crystal, symmetry, system, functional, remark, result, experiment
trigonal Ag2 Al1 Pd1, #156, pressure: 2.5 GPa, LDA (VWN), doubtful, ⟨vF⟩ 8.700 10⁵ m/s, -
cubic perovskite GeTiO₃, -, -, GW (G₀W₀@PBE), -, calculated min. direct gap 3.370 eV, -
orthorhombic O3 Se3 W2, #35, -, PBE+D3(BJ), -, calculated band gap Eg 0.0 eV, -
orthorhombic La2 O6 Sc1 Y1, #38, -, PBEsol, doubtful, directional harmonic mean hole mass ⟨1/mh*⟩⁻¹ 1.232 m₀, -
LaSb2, Cmcm, +1% biaxial strain in the (001) plane, PBEsol, -, electronic DOS in a window of about ±0.2 eV centered on the Fermi energy 0.502 states/eV per atom; elastic strain energy 1.186 meV atom⁻¹; mean in-plane stress σ∥ (positive = tensile) 0.806 GPa, -
CuAu-ordered In₀.₅Ga₀.₅P, -, "(001) in-plane biaxial strain of +2%, no out-of-plane cell relaxation", PET-OMat-S (machine-learned potential), -, elastic strain energy 8.327 meV atom⁻¹; mean in-plane stress σ∥ (positive = tensile) 2.683 GPa, -
NbW6, C2/m, +2% biaxial strain in the (001) plane, PET-OMAD-S (machine-learned potential), -, V/N 16 A^3/atom, -
trigonal Bi2 Sb1 Te3, #164, -, LDA, doubtful: it includes the strain energy of another functional's geometry, E_form 0.0 eV atom⁻¹, -
GeSi2, C2/m, "+3.6% uniaxial strain along [100], other dimensions held", MACE-MPA-0 (machine-learned potential), -, min. optical phonon freq. at Γ (imag. as negative) 111.5 cm-1, -
tetragonal In1 P1 Pt2 Y1, #129, -, PBE, -, electronic DOS in a window of about ±0.2 eV centered on the Fermi energy 0.645 states/eV per atom, -
GeSnO3, Amm2, -, PBEsol, -, electron band mass 0.36 m₀, -
cubic perovskite NaTaO₃, -, -3% uniaxial deformation along [001], GW (G₀W₀@PBE), -, calculated min. direct gap 4.263 eV, "unstrained NaTaO3 (perovskite, Pnma): band gap 4.0 eV (powder, solid-state synthesis at 850 °C)"